Calculated properties

formula, symmetry, functional, result
orthorhombic Sc2Te3O9, Pnma, r2SCAN meta-GGA, r2SCAN band gap without spin-orbit coupling 3.76 eV
orthorhombic Rh5NiTi2, Pbam, r2SCAN meta-GGA, electric field gradient V_zz at Ti -0.29 ×10²¹ V/m²; electric field gradient asymmetry η at the titanium nucleus 0.43; modulus of the titanium nuclear quadrupole coupling e²Qq/h 1.74 MHz; highest pure quadrupole resonance frequency of titanium 0.366 MHz; electric field gradient V_zz at Ni 0.59 ×10²¹ V/m²; electric field gradient asymmetry η at the nickel nucleus 0.84